a dielectric-dependent hybrid with spin–orbit coupling run on interface of β-AlIn0.25Ga0.75O3 with β-Ga2O3, strained to β-AlIn0.25Ga0.75O3 (001) finished: conduction band offset Ec(β-Ga2O3) − Ec(β-AlIn0.25Ga0.75O3) = -0.517 eV, computed bandgap of β-AlIn0.25Ga0.75O3 = 5.753 eV, computed bandgap of β-Ga2O3 = 5.100 eV
r2SCAN+rVV10 run on ML SnO/Co(0001) finished: unrelaxed work of separation W_sep = 1.551 J m-2, interfacial separation d_int = 2.326 Å, contact work function = 5.008 eV, vacuum level shift on adding the 2D layer = -1.235 eV
r2SCAN+rVV10 with HSE06 band edges run on Ta(110) on TiO2(110) (brookite structure) finished: Schottky barrier Φn = 0.27 eV
r2SCAN with HSE06 band edges run on V2C on AlAs(110) (remark: this method failed its lab check) finished: Schottky barrier Φn = 0.67 eV, Schottky barrier Φp = 1.33 eV
r2SCAN+rVV10 run on Fm-3m DyH2(111) on I4/m Ti5Te4(110) finished: separation work = 1.04 J m-2, minimum interfacial distance = 1.89 Å, Φ(DyH2) − Φ(Ti5Te4) = -0.85 eV
r2SCAN+rVV10 run on Cu2CdSiSe4(010) [Pmn21] grown on Mg2Si(111) [Fm-3m] finished: separation work = 0.70 J m-2, minimum interfacial distance = 2.19 Å, interface dipole barrier = 0.77 eV
r²SCAN run on Ti5Si3 on Si(110), with segregated S finished: interfacial energy = 0.27 J m-2
r²SCAN run on crystalline Zr3TaN4/a-ZrO2 interface (remark: a learned potential made the glass) finished: Φm of the separated electrode = 2.514 eV, unrelaxed work of separation = 2.571 J m-2
HSE06 with spin–orbit coupling run on interface of InP with InAs0.1875P0.8125, strained to GaP0.3125Sb0.6875 (001) finished: conduction band offset Ec(InAs0.1875P0.8125) − Ec(InP) = -0.084 eV, valence band offset Ev(InP) − Ev(InAs0.1875P0.8125) = -0.115 eV, computed bandgap of InP = 1.362 eV, computed bandgap of InAs0.1875P0.8125 = 1.163 eV
r2SCAN+rVV10 with HSE06 band edges run on Pt2Si(100) [I4/mmm] on top of InGaAs2(100) [P-4m2] [zincblende (110)] (remark: this method failed a lab check: a barrier's change between two metals on one substrate) finished: Schottky barrier Φn = 0.00 eV, Schottky barrier Φp = 0.56 eV
r²SCAN run on N_Ge at the NiGe(010)/Ge(001) interface, 1.55×10¹⁴ cm⁻² (remark: another sort of site lies lower; an idealized interface; this method failed its lab check) finished: energy with respect to the main interfacial site when replacing Ge in the germanium interior = 1.80 eV, substitutional impurity energy in the seventh atomic plane of germanium, referenced to the principal interface site = 1.76 eV, E_rel (substitutional, Ge atomic layer 3, main interface site = 0) = 1.50 eV, site energy w.r.t. the main interface site (substitutional, 1st Ge atomic layer) = 0.35 eV, relative energy when substituting for Ge in the first NiGe atomic layer (main interface site = 0) = 0.00 eV, energy difference ΔE (Ge site in the 2nd NiGe atomic plane minus main interfacial site) = 0.78 eV
r²SCAN run on Ni2Ge contact on BeTe(001) finished: interfacial energy = 1.38 J m-2
r2SCAN+rVV10 with HSE06 band edges run on Ta(111) [Im-3m] on top of Ca5P3O12F(0001) [P63/m] (remark: this method failed a lab check: a barrier's change between two metals on one substrate) finished: Schottky barrier Φn = 2.67 eV, Schottky barrier Φp = 4.88 eV
r²SCAN run on crystalline Hf3YN4 on amorphous HfO2 with 2 O/nm² between them (remark: a learned potential made the glass; this method failed its lab check) finished: effective work function of the metal on the dielectric = 3.584 eV
r2SCAN+rVV10 run on NiAl(110) on LaAlO3(10−10) (rhombohedral perovskite structure) finished: equilibrium interface separation deq = 1.74 Å
r2SCAN+rVV10 run on ZnTe(100) [F-43m] grown on La4O4Se3(100) [Amm2] finished: separation work = 0.51 J m-2, minimum interfacial distance = 1.97 Å, interface dipole barrier = 1.38 eV